Simulation summary

| Compound | Symmetry | Functional | Remark | Result |
|---|---|---|---|---|
| AlSn4Ta3O13 | P1 | DFT-r2SCAN | - | atomic volume 13.6 Å3/atom |
| NaZn2InTe4 | I-42m | r²SCAN+rVV10 | - | atomic volume 32.4 Å3/atom |
| Sn2Ta2O7 | Cc | r²SCAN with independent particles and HSE06's gap, at long wavelengths | - | long-wavelength birefringence in the independent-particle approximation 0.042; static refractive index in the independent-particle approximation 2.39 |
| Sr2BiNbO6 | Pc | DFT-HSE06 | - | calculated energy band gap 3.72 eV |
| GaAl2 | P-6m2 | DFT-r2SCAN | - | atomic volume 16.3 Å3/atom |
| Ca2BeGe2O7 | P-421m | DFT-PBEsol | - | mass per unit volume 3.93 g/cc |
| Cs2KScF6 | Fm-3m | DFT-r2SCAN | without LO-TO splitting | highest optical phonon frequency at Γ 506 cm⁻¹ |
| TiSnO4 | C2/m | r²SCAN+rVV10 | - | atomic volume 12.5 Å3/atom |